When CuAgAl2S3Te (Cm) is calculated with LDA (remark: doubtful: it includes the strain energy of another functional's geometry), the energy relative to the P1 order with 67% unlike pairs is 9.306 meV/atom.
When Ag2CdGeTe3S (P1) (P1 order with 50% unlike pairs) is calculated with r²SCAN, the energy relative to the P1 order with 67% unlike pairs is 9.094 meV/atom.